DFT results

| Compound | System | Theory | Remark | Result |
|---|---|---|---|---|
| amorphous InGaZnO4 | H atom (of a hydroxyl; nearest O at 0.990 and 1.62 Å; its O has Zn at 1.98 Å (which has 4 O), In at 2.32 Å (6 O), In at 2.37 Å (7 O)) at interstitial H (charge -1; as a hydroxyl; nearest metals In at 2.6 Å, Zn at 2.6 Å, Ga at 2.7 Å, In at 2.7 Å and In at 2.7 Å) | LAK on r²SCAN geometries | such values missed their lab check, which had only other elements; a learned potential made the glass; metals trap two of the electrons, and in HSE06 such forms are almost never as stable as charge +1 | ²H quadrupole coupling constant C_Q 0.206 MHz; η (EFG) 0.05 |
| SiOCH, modeled as methylated amorphous SiO2 with 2.8 Si-CH3 and 1.4 OH per nm² | reaction tBuCOOH → C5H10O2(CH3)* (in which the surface's Si-C bond parts, with what it took from the surface in brackets; tBuCOOH = pivalic acid), 1.45 nm² cell, gas at 10 Pa | transition-state theory on r²SCAN+rVV10 | this method missed its lab check on sticking probabilities; one patch of a glass that a learned potential made; the slab may have a lower form; with estimated vibrations | log₁₀ of the net reaction rate per surface site (s⁻¹) at 150 °C, side reactions ignored -30.0; log₁₀ of the net reaction rate per surface site (s⁻¹) at 250 °C, side reactions ignored -24.5; log₁₀ of the net reaction rate per surface site (s⁻¹) at 350 °C, side reactions ignored -20.8; log₁₀ of the net reaction rate per surface site (s⁻¹) at 450 °C, side reactions ignored -18.1 |